Crystal; Symmetry; Case; Method; Remark; Valence band maximum below the vacuum level [eV]; lab value
(01-12) delafossite ScAgO2 surface; -; outermost layer O, subsurface AgSc, from the bulk band edges; r²SCAN; -; 5.56; -
(01-12) rhombohedral TaIr3Ba4O12 surface; R-3m; outermost layer Ba, subsurface O, from the bulk band edges; HSE06; -; 3.66; -
(10-11) rhombohedral Sr7HfB6O18 surface; R-3; outermost layer O, subsurface B, from the bulk band edges; HSE06; -; 7.33; -
(010) triclinic Mn2NaH2Si3BO11 surface; P-1; outermost layer O, subsurface 2 O, from the bulk band edges; HSE06; -; 6.14; -
In2AlN3; Cmc21; (110) surface, ending in N over In, from the bulk band edges; r²SCAN; -; 5.67; -
(110) monoclinic Al2Ag2Se3S surface; C2; outermost layer Se, subsurface Al, from the bulk band edges; r²SCAN; -; 6.18; -
(010) orthorhombic-I ZrO2 surface; -; outermost layer O, subsurface Zr, O and O, from the bulk band edges; r²SCAN; -; 7.70; -
(011) orthorhombic ErCsSiS4 surface; P212121; outermost layer S (out of 3 S), subsurface a half layer of Er, S, Si, 2 S (out of 3 S) and Cs, from the bulk band edges; HSE06; 4f levels left out; 6.43; -
(011) orthorhombic BaSbF5 surface; Pbcm; outermost layer F, subsurface F, F, F and SbF, from the bulk band edges; r²SCAN; -; 6.91; -
(001) calcium ferrite-type In2SrO4 surface; -; outermost layer O, subsurface O and Sr, from the bulk band edges; HSE06; -; 6.66; -
(111) half-Heusler RhHfSb surface; -; outermost layer Sb, subsurface Rh, from the bulk band edges; HSE06; -; 4.91; -
(100) cubic SnS2 surface; Fd-3m; outermost layer SnS2, subsurface SnS2, from the bulk band edges; HSE06; -; 7.11; SnS2 (P-3m1): ionisation energy 6.44 eV (single crystal, 300 K, slight surface contamination, possible band bending, XPS)
(110) tetragonal ZnHgMg2S4 surface; I-42m; outermost layer HgZnS2, subsurface S, from the bulk band edges; r²SCAN; -; 6.70; -
YMgInTe3; Cmcm; (130) surface, ending in Mg over In, from the bulk band edges; r2SCAN+rVV10; -; 4.58; -
(100) orthorhombic Zn2MgS3 surface; Cmc21; outermost layer ZnS, subsurface MgS, from the bulk band edges; HSE06; -; 7.09; -
(100) cubic Zn7MgSe8 surface; F-43m; outermost layer a half layer of Zn, subsurface 4 Se, from the bulk band edges; HSE06; -; 6.07; -
(010) monoclinic TaYO4 surface; P21/c; outermost layer O, subsurface O and YTa, from the bulk band edges; r²SCAN; -; 7.58; -
(110) tetragonal AgCsF3 surface; I4/mcm; outermost layer a half layer of Cs, subsurface F, from the bulk band edges; HSE06; -; 5.94; -
Sr3MoO6; R-3; (11-20) surface, ending in O (out of SrO2) over 2 Sr, from the bulk band edges; HSE06; -; 5.11; -
(103) tetragonal NbN surface; I41md; outermost layer Nb, subsurface NbN, from the bulk band edges; HSE06; -; 4.58; -
(110) zincblende CuCl surface; -; outermost layer a half layer of CuCl, subsurface CuCl, from the bulk band edges; HSE06; -; 6.21; -
(001) monoclinic Gd3CI3 surface; P21/m; outermost layer 2 I, subsurface Gd, from the bulk band edges; r2SCAN+rVV10; -; 3.36; -
(001) mullite-type Ga2Fe2Bi2O9 surface; -; outermost layer a half layer of Bi2O2, subsurface 2 O, from the bulk band edges; HSE06; -; 5.54; -
(100) cubic ScBiBa2O6 surface; Fm-3m; outermost layer Ba2O2, subsurface BiScO4, from the bulk band edges; HSE06; -; 4.93; -
(110) orthorhombic V2O5 surface; Fdd2; outermost layer O, subsurface O and V, from the bulk band edges; r²SCAN; -; 8.98; -
(10-1) monoclinic Ca2SrBaSe4 surface; P2/m; outermost layer BaCaSe2, subsurface Se, from the bulk band edges; HSE06; -; 4.77; -
(110) monoclinic BiLuO4 surface; C2/c; outermost layer O, subsurface Bi, from the bulk band edges; HSE06; -; 7.32; -
C12H8N4S4Zn; C2/c; (010) surface, ending in 2 S (out of C2H2S2) over 2 C (out of C2H2), 2 N (out of ZnN2), 2 S, Zn (out of ZnN2), 2 H, 2 H (out of C2H2), 2 C, 2 C, 2 N, 2 C, C2H2 (out of C2H2S2) and 2 H, from the bulk band edges; r2SCAN+rVV10; -; 7.07; -
(010) monoclinic DyP5 surface; P21/m; outermost layer a half layer of DyP, subsurface P, from the bulk band edges; HSE06; 4f levels left out; 5.08; -
(10-1) monoclinic CrRbO3Cl surface; P21/c; outermost layer Cl, subsurface a half layer of O and CrO, from the bulk band edges; HSE06; -; 8.75; -
(-112) triclinic SrRh2P4O14 surface; P-1; outermost layer O, subsurface a half layer of O and O, from the bulk band edges; HSE06; -; 7.81; -
α-CaAlF5; C2/c; (10-2) surface, ending in F over CaAlF3, from the bulk band edges; r²SCAN; -; 8.57; -